Simulation summary

- CoFeCrO4 (Imma): r2SCAN+U ΔH_f -1.85 eV atom⁻¹
- FeCo3P4 (Pmc21): PBE ΔH_f -0.63 eV atom⁻¹